First-principles data

1. 4H-SiC [No. 186], nearest-neighbor N_C–P_C pair, 4H structure, defect charge +1, electron spin 1/2, pair of hexagonal C lattice sites, roughly C1 symmetry: HSE06 (remark: sensitive to the k-mesh) sum of C atomic spin populations 0.25 electrons, sum of N atomic spin populations 0.06 electrons, sum of P atomic spin populations 0.01 electrons, sum of Si atomic spin populations 0.68 electrons
2. a Si dangling bond (backed by one Ge, one O and one Si) with added S near the interface of HfO2/SiO2 on Si0.75Ge0.25(001) strained to Si, 0.6 Å into the Si0.75Ge0.25 from interface 1, the upper (001) face of Si0.75Ge0.25 against SiO2: r2SCAN (remark: one site in one model; the site was built around H, so may be tight; a lower structure may be missing; not checked against measurements) energy released on binding a free S atom, with the defect in charge state 0 both before and after 3.79 eV, energy released on binding a free S atom, with the defect in charge state -1 both before and after 4.57 eV, E_bind(S) (relative to the isolated atom, εF at the VBM of Si0.75Ge0.25, positive if exothermic) 3.79 eV, binding energy with respect to free atomic sulfur for a mid-gap Fermi level in Si0.75Ge0.25 (positive means favourable) 3.97 eV, binding energy with respect to free atomic sulfur for a Fermi level at the Si0.75Ge0.25 conduction-band edge (positive means favourable) 4.26 eV
3. the aqueous cleavage of the Si-O bond of Si(OH)2-O in the ring Si(OH)2O(Si(OH)2O)2 (a cluster model of strained SiO2) by HF with H3O⁺, 3 further explicit waters, etchant at 1 mol/L, its parts already together, associative path: ωB97M-V/C-PCM//B3LYP-D4 (remark: this method missed its lab check) Gibbs free energy of activation ΔG‡ at 25 °C for the greatest climb from the reactants or any previously reached minimum 50.8 kJ mol⁻¹, log10 of the Eyring rate constant per bond (s⁻¹) at 25 °C and 1 M preassociated etchant 3.9
4. single Ru adatom at an A-type step on Ru(0001): transition-state theory on PBEsol (remark: the same calculation in r2SCAN+rVV10 missed its lab check on barriers) periphery-diffusion hopping rate per path along the foot of the step at 25 °C 4.7e-09 s⁻¹, periphery-diffusion hopping rate per path along the foot of the step at 100 °C 8.2e-05 s⁻¹, periphery-diffusion hopping rate per path along the foot of the step at 250 °C 5.7 s⁻¹, periphery-diffusion hopping rate per path along the foot of the step at 400 °C 2700 s⁻¹
5. gaseous Mo(C2Me2)(CO)4, name: (2-butyne)tetracarbonylmolybdenum: ωB97X-D3(BJ) zero-point energy EZP 3.274 eV
6. TiO2(110) (rutile, fluorinated, terminal F: 5.2 nm⁻², bridging F: 5.2 nm⁻²), etch step *TiF2 + *O + HF(g) + HF(g) → *TiF2-F + *O-H + HF(g) (HF splitting its H-F bond over TiF2 and O, with a second HF as the proton's relay), site containing one Ti center with initial ligands O (1.86, 1.90, 1.90, 2.02 Å) and F (1.97, 1.97 Å), 1.15 nm² slab cell: r²SCAN+rVV10 (remark: not checked against measurements; other bonds change too; sensitive to the slab's thickness; the surface is metastable, as it has a lower form) lowest reaction energy found among the sites, separated reactants to separated products -1.07 eV
7. free-standing HfO2 slab (parent phase: tetragonal P42/nmc, orientation: (001), cation layers: 6), planes indexed in a 3.6 Å × 3.6 Å × 5.2 Å cell, peroxide-type O adatom coverage of 2 per 25 Å² cell on each face: LDA on r²SCAN+rVV10 geometries (remark: not checked against measurements) parent-crystal ΔE vs. bulk monoclinic (P21/c) 114.6 meV per cation
8. gaseous SiH3Cl, name: chlorosilane: CCSD(T)//ωB97X-D3(BJ) vertical IP 11.76 eV, AIE 11.32 eV
9. clean Cu(111), reaction HfCp(NMe2)3 → C11H22HfN3* + H* (by C-H scission; HfCp(NMe2)3 = (cyclopentadienyl)tris(dimethylamido)hafnium) at a full inhibitor layer of hexafluoroacetylacetone (enol) (bound by Hhfac → C5HO2F6* + ½ H2; 2.7 per nm²), less one molecule per cell,, 10 Pa gas pressure, 1.48 nm² cell: transition-state theory on optB88-vdW//r²SCAN+rVV10 (remark: not checked against measurements; an unconfirmed saddle; the inhibitors move aside, over an unknown barrier; with estimated vibrations) Arrhenius activation energy of the reaction from the adsorbed state at 250 °C 0.47 eV, base-10 logarithm of the unimolecular rate constant from the adsorbed state in s⁻¹ at 250 °C 8.2, lg of the reactive collision probability at the surface at 250 °C 0.0
10. α-Al2O3 [No. 167], nearest-neighbor O_i–O_i pair, charge -1, spin 1/2, about C1 symmetry, nucleus: O with 4 Al at 1.81 to 2.03 Å, 4.05 Å from the atom with the most spin: r²SCAN on HSE06 geometries (remark: this charge is never the stable one; in a test radical the isotropic part was over 25% off the all-electron value) a_iso(¹⁷O) -27.0 MHz, uniaxial hyperfine constant b of the oxygen-17 nucleus (A∥ = a + 2b) -7.34 MHz
11. gaseous SnH(OMe)⁻, doublet, anion of: hydrido(methoxo)tin: ωB97X-D3(BJ) zero-point energy EZP 1.232 eV, lowest harmonic vibrational frequency 85 1/cm, maximum harmonic vibrational wavenumber 2968 1/cm
12. Ca-Ta co-doped wurtzite AlN with 8.33% Ca and 4.17% Ta on the cation sites, zero stress, one Al42Ca4Ta2N48 special quasirandom structure (SQS): r²SCAN+rVV10 crystallographic density 3.662 g cm⁻³, effective IR-active phonon frequency for E ⊥ c 630 1/cm, ω_eff,∥ of the polar phonons (∥ c) 568 1/cm
13. low-density amorphous structure of InGaZnO4 at 5.53 grams per cubic centimetre, O vacancy (charge +1; the missing O was bonded to 2 Ga and 3 Zn; nearest metals Ga at 1.6 Å, Zn at 2.3 Å, Zn at 2.4 Å, Ga at 2.4 Å and Zn at 2.4 Å): r2SCAN (remark: not checked against measurements; a learned potential made the glass; this form is never the stable one in HSE06) In, Ga and H hyperfine-induced ESR width (SD of the full spectrum about its centre) 68.0 mT, rms width of the whole ESR spectrum from In, Ga and H hyperfine coupling with the dominant nucleus omitted 18.7 mT, spin participation ratio (as a fraction of a cell of about 170 atoms) 0.049
14. CH3 adsorbed on Sc/Si-terminated ScSi(010) (axes c < a < b): RPBE//rev-vdW-DF2 (remark: the same calculation in rev-vdW-DF2 missed its lab check on binding energies; the program warned about an electronic state) harmonic-oscillator adsorption free energy at 10 Pa, 200 °C -0.73 eV, harmonic-oscillator adsorption free energy at 10 Pa, 300 °C -0.51 eV, harmonic-oscillator adsorption free energy at 10 Pa, 400 °C -0.28 eV
15. amorphous SiCN:H dielectric whose H atomic fraction is 39% (represented by Si36N22C28H54), reaction Si-H + HF → Si-F + H2 of one molecule with one Si-H bond, one representative 1.49 Å bond, attacked Si coordinated by 1 H and 3 C, leaving H by 1 Si: PBE0-D3(BJ) on r²SCAN+rVV10 geometries (remark: the same calculation in r2SCAN+rVV10 missed its lab check on reaction energies; the glass is a bond-switching model) ΔEr (free gas + empty glass → reacted glass + free gaseous byproduct, < 0 if favorable) -1.30 eV
16. the aqueous cleavage of the Si-O bond of Si(OSiH3)F2-OSiH3 (a cluster model of SiO2) by H3PO4 with H3O⁺, 3 further explicit waters, etchant at 1 mol/L, its parts already together, associative path: PBE0-D3(BJ)/SMD//B3LYP-D4 (remark: this method missed its lab check; the change with temperature is unreliable) log10 of the Eyring rate constant per bond (s⁻¹) at 80 °C and 1 M preassociated etchant 1.8, log10 of the Eyring rate constant per bond (s⁻¹) at 160 °C and 1 M preassociated etchant 2.0
17. reaction TaO2F(g) + e⁻ → TaOF(g) + O⁻(g): B2GP-PLYP-D3(BJ)//ωB97X-D3(BJ) (remark: not checked against measurements) 0 K thermochemical limit for the reaction 5.56 eV
18. amorphous mixed oxide of indium, gallium and zinc in the atomic proportions 4:2:3, In atom (bonded to 6 O; 3.14 Å from the defect) at an O vacancy (charge 0; the missing O was bonded to 4 In; nearest metals In at 2.2 Å, In at 2.2 Å, In at 2.4 Å, In at 2.4 Å and In at 3.1 Å): LAK on r²SCAN geometries (remark: such values missed their lab check, which had only other elements; a learned potential made the glass) nuclear quadrupole interaction constant C_Q(¹¹⁵In) 169 MHz
19. the gas-phase dissociation WFCl⁻ → WF⁻ + Cl: ωB97M-V//ωB97X-D3(BJ) (remark: not checked against measurements; a ground state's spin is unsure) energy of dissociation at 0 K 5.25 eV
20. a-Ta2O5 with an OH site density of 4.7 sites/nm², reaction O-H* + HfCl4 → O-HfCl3* + HCl at a full inhibitor layer of ethanol (bound by EtOH + OH* → C2H5O* + H2O; 4.7 per nm²), less one molecule per cell,, slab cell with a surface area of 1.27 nm²: r²SCAN+rVV10 (remark: one patch of a glass that a learned potential made; the slab has a lower form) interatomic distance between the reacting hydrogen and chlorine atoms at the transition state 1.41 Å, interatomic distance between the reacting hafnium and oxygen atoms at the transition state 2.27 Å, interatomic distance between the reacting oxygen and hydrogen atoms at the transition state 1.44 Å, interatomic distance between the reacting hafnium and chlorine atoms at the transition state 2.78 Å
21. aqueous [Cu(C5H7NO4)(H2O)]⁻, distorted T-shaped, singlet, ligand bound by 1 amine N and 1 carboxyl O; ligand, in any protonation state: L-glutamate: ωB97M-V/SMD//B3LYP-D4 with no outer waters partial charge on Cu from IAO population analysis 0.72 e, intrinsic atomic orbital charge on the L-glutamate ligand -1.73 e, q_IAO(H2O ligand) 0.02 e, most positive H atomic charge (IAO) 0.429 e
22. gaseous HOBr, name: hypobromous acid: binary-encounter-Bethe (BEB) theory on Hartree-Fock orbitals with an ωB97M-V threshold (remark: not checked against measurements) electron collisional ionisation rate coefficient in a Maxwellian plasma with kT_e = 2 eV 1.3e-16 m³/s, electron collisional ionisation rate coefficient in a Maxwellian plasma with kT_e = 3 eV 1.1e-15 m³/s, electron collisional ionisation rate coefficient in a Maxwellian plasma with kT_e = 5 eV 7.5e-15 m³/s, electron collisional ionisation rate coefficient in a Maxwellian plasma with kT_e = 10 eV 3.9e-14 m³/s
23. ZrAl [No. 63], point defect Zr_i: RPBE + transition-state theory with r²SCAN vibrations (remark: the same calculation in r2SCAN missed its lab check on diffusion in compounds; its lowest form is Zr on Al's site plus Al interstitial) log₁₀ of the defect's own diffusivity parallel to a (cm²/s, not multiplied by defect concentration) at 300 °C -13.0
24. solid Al(C2H6Te)Br3 (C2H6Te has SMILES C[Te]C), molecular crystal, space group Pbcm, 4 formula units per primitive cell: r²SCAN+rVV10//rev-vdW-DF2 (remark: the same calculation in rev-vdW-DF2 missed its lab check on differences between like compounds; melting and decomposition are ignored) log10 of the vapor pressure in Pa at 25 °C -1.9, log10 of the vapor pressure in Pa at 75 °C 0.7, log10 of the vapor pressure in Pa at 125 °C 2.6, log10 of the vapor pressure in Pa at 175 °C 4.1, T_sub at a vapor pressure of 1 Torr 383 K